Compound & Space group & Theory & Average interband dielectric loss factor ε″ over the 800–2500 nm band \\
\hline
SrPdGa2Ge & Imm2 & r2SCAN & 19 \\
intermetallic Ag$_{2}$AuAl & No. 12 & r2SCAN & 25 \\
yttrium copper telluride (Y$_{4}$CuTe$_{3}$) & No. 65 & r²SCAN+rVV10 & 20 \\
lutetium ruthenium boride (LuRuB$_{2}$) & No. 62 & r2SCAN & 23 \\
intermetallic Sr$_{2}$PtAgSn$_{2}$ & No. 26 & r2SCAN & 27 \\
ruthenium iridium telluride (RuIrTe$_{6}$) & No. 2 & r²SCAN+rVV10 & 23 \\
ordered LaGa$_{0.5}$Al$_{1.5}$ & No. 25 & r2SCAN & 16 \\
ScMn2Sn2 & I4/mmm & r2SCAN & 29 \\
intermetallic TaRuIrGa & No. 119 & r2SCAN & 4.8 \\
intermetallic Ni$_{5}$PdAl$_{6}$ & No. 65 & r2SCAN & 4.3 \\
palladium lead silicide (Pd$_{5}$PbSi) & No. 123 & r2SCAN & 54 \\
intermetallic La$_{3}$Rh$_{2}$Pt$_{7}$ & No. 166 & r2SCAN & 44 \\
Ba2GaBiSb & Pmmn & r²SCAN+rVV10 & 3.7 \\
titanium ruthenium rhodium antimonide (TiRuRhSb) & No. 119 & r2SCAN & 27 \\
Mg2Pd3Au2 & C2/m & r2SCAN & 26 \\
TaZn3Ga3 & R-3m & r2SCAN & 21 \\
intermetallic Hf$_{2}$Mo$_{3}$Al$_{4}$ & No. 69 & r2SCAN & 38 \\
ordered Ta$_{0.75}$Nb$_{0.25}$V$_{2}$ & No. 156 & r2SCAN & 49 \\
intermetallic Ca$_{2}$Mg$_{3}$Ir & No. 194 & r2SCAN & 46 \\
calcium cobalt iridium boride (Ca$_{2}$Co$_{3}$Ir$_{2}$B$_{4}$) & No. 69 & r2SCAN & 29 \\
As1 Ge1 Na1 Rh2 & No. 107 & r2SCAN & 19 \\
CaPt2Ge2 & C2/m & r2SCAN & 20 \\
S8 Sb3 Ta1 & No. 166 & r²SCAN+rVV10 & 7.5 \\
Zr3Co2Pd & P4/mmm & r2SCAN & 41 \\
scandium copper gallium germanide (Sc$_{3}$CuGa$_{3}$Ge$_{2}$) & No. 189 & r2SCAN & 32 \\
rubidium rhodium arsenide (RbRhAs) & No. 129 & r²SCAN+rVV10 & 12 \\
Y2TaMnSi2 & P-4m2 & r2SCAN & 28 \\
Ca2Os2I & P63/mmc & r²SCAN+rVV10 & 15 \\
BaSrSi2 & Amm2 & r2SCAN & 10 \\
barium hafnium zinc arsenide (BaHfZnAs$_{3}$) & No. 11 & r²SCAN+rVV10 & 14 \\
intermetallic Hf$_{3}$Au$_{4}$ & No. 139 & r2SCAN & 17 \\
barium magnesium germanide (BaMg$_{2}$Ge) & No. 129 & r2SCAN & 14 \\